DFT results

| crystal | system | functional | remark | ΔE<sub>ads</sub> relative to the clean surface (positive = weaker adsorption) [eV] |
|---|---|---|---|---|
| Ni(dmap)2 adsorbed on Al/Ni-terminated NiAl(110) precovered with 4.9 C2H5 per nm² | 1.64 nm² cell, dmap: 1-dimethylamino-2-propoxide | rev-vdW-DF2 | this method missed its lab check on clean surfaces; it binds differently on the clean surface | 1.23 |
| HI adsorbed on Mo(110) precovered with 1.1 PhMe per nm² | 1.75 nm² cell | optB88-vdW//rev-vdW-DF2 | the same calculation in rev-vdW-DF2 missed its lab check on clean surfaces; an adsorbed state may be short-lived; the clean surface's cell may differ in width | 0.05 |
| CH2 adsorbed on Ir(111) precovered with 1.9 (Cp) per nm² | 1.61 nm² cell | RPBE//rev-vdW-DF2 | the same calculation in rev-vdW-DF2 missed its lab check on clean surfaces; an adsorbed state may be short-lived; the layer has a lower arrangement that the search missed; the clean surface's cell may differ in width | 0.17 |
| RhCl(PF3)2 on Rh(211) with 4.5 preadsorbed Si atoms per nm² | slab cell with a surface area of 1.78 nm² | rev-vdW-DF2 | this method missed its lab check on clean surfaces; a bond is so stretched that an adsorbate may be little more than its pieces; it may split as it lands; an adsorbed state may be short-lived | 0.05 |
| N<sub>2</sub>O adsorbed on PF<sub>3</sub>-precovered Ru(0001) with 2.9 PF<sub>3</sub> per nm² | 1.02 nm² cell | RPBE//rev-vdW-DF2 | the same calculation in rev-vdW-DF2 missed its lab check on clean surfaces; an adsorbed state may be short-lived | 0.30 |
| RhCl(CO)<sub>2</sub> adsorbed on the CH<sub>3</sub>CH(CH<sub>2</sub>)CH<sub>3</sub>-precovered (3.0 nm⁻²), Al/Rh-terminated RhAl(110) surface | 1.01 nm² cell | RPBE//rev-vdW-DF2 | the same calculation in rev-vdW-DF2 missed its lab check on clean surfaces; an adsorbed state may be short-lived; it may split as it lands | 1.03 |
| Al(C2H5)3 adsorbed on Al-terminated RuAl(100) precovered with 1.9 chd per nm² | 1.61 nm² cell, chd: 1,3-cyclohexadiene | RPBE//rev-vdW-DF2 | the same calculation in rev-vdW-DF2 missed its lab check on clean surfaces; the clean surface's cell may differ in width | 0.59 |
| SiH2I adsorbed on Si-terminated tetragonal WSi2(112) precovered with 12.9 O per nm² | 1.24 nm² cell | r²SCAN+rVV10//rev-vdW-DF2 | the same calculation in rev-vdW-DF2 missed its lab check on clean surfaces; the surface itself rearranges; an adsorbed state may be short-lived; may include a further rebuilding of the surface | 0.66 |
| Ni(CH2CHCH2)Cp adsorbed on Ni/Si-terminated NiSi(111) precovered with 7.8 Ni per nm² | 1.16 nm² cell | rev-vdW-DF2 | this method missed its lab check on clean surfaces; it binds differently on the clean surface | -1.75 |
| Si2H6 adsorbed on Si-terminated MnP-type RhSi(011) (axes b < a < c) precovered with 4.4 PF3 per nm² | 1.58 nm² cell | rev-vdW-DF2 | this method missed its lab check on clean surfaces; an adsorbed state may be short-lived; it binds differently on the clean surface | 0.53 |
| AlH<sub>3</sub>(N(CH<sub>3</sub>)<sub>3</sub>) adsorbed on the Al/Sc-terminated (111) surface of Al<sub>3</sub>Sc, precovered with 3.4 N(CH<sub>3</sub>)<sub>2</sub>/nm² | 1.16 nm² cell | RPBE//rev-vdW-DF2 | the same calculation in rev-vdW-DF2 missed its lab check on clean surfaces; the layer rearranges into a higher form than its reference, and a lower one may exist; an adsorbed state may be short-lived; it may split as it lands | 1.75 |
| SiH<sub>3</sub> adsorbed on the Co/Si-terminated (100) surface of CoSi at an acetylacetonate precoverage of 2.6 nm⁻² | 1.56 nm² cell, acac: acetylacetonate | rev-vdW-DF2 | this method missed its lab check on clean surfaces; the clean surface's cell may differ in width | 0.86 |
| Al(CH<sub>3</sub>)<sub>2</sub>Cl adsorbed on aluminum-terminated Al<sub>3</sub>Ti(110) after deposition of 17.1 at./nm² of aluminum | 1.4 nm² cell | RPBE//rev-vdW-DF2 | the same calculation in rev-vdW-DF2 missed its lab check on clean surfaces; an adsorbate has partly split; an adsorbed state may be short-lived | -0.02 |
| adsorbed MoBr<sub>4</sub> on the silicon-terminated (110) surface of Mo<sub>3</sub>Si already bearing 3.7 N(CH<sub>3</sub>)<sub>2</sub> per square nanometer | 1.35 nm² cell | r²SCAN+rVV10//rev-vdW-DF2 | the same calculation in rev-vdW-DF2 missed its lab check on clean surfaces; the layer rearranges into a higher form than its reference, and a lower one may exist; it may split as it lands; the search may have missed a lower arrangement of the layer | 1.14 |
| SiH3SiH2SiH2 adsorbed on Ru/Si-terminated CsCl-type RuSi(110) precovered with 14.4 Si per nm² | 0.97 nm² cell | r²SCAN+rVV10//rev-vdW-DF2 | the same calculation in rev-vdW-DF2 missed its lab check on clean surfaces; the surface itself rearranges; an adsorbate has partly split | 3.08 |
| CoCl adsorbed on the mixed aluminum/cobalt-terminated (110) face of CoAl already covered with 6.6 hydrogen atoms per square nanometer | 0.91 nm² cell | RPBE//rev-vdW-DF2 | the same calculation in rev-vdW-DF2 missed its lab check on clean surfaces; the program warned about an electronic state | 0.10 |